DFT results

Calculations on the recoil ejection of Br from the surface of hydroxylated monoclinic HfO2(-111) (2.3 terminal and 2.3 bridging OH per nm²) with OH replaced by Br at 3.1 per nm² (6.028 eV Br recoil perpendicular to and away from the surface, site 0.29 Å below the outermost atom, 2 Br–Hf surface bonds, cell area 1.31 nm², 0 K, one run) with r2SCAN molecular dynamics yield a mag. moment on the Br (atomic spheres, 131.8 fs) of 0.00 μB.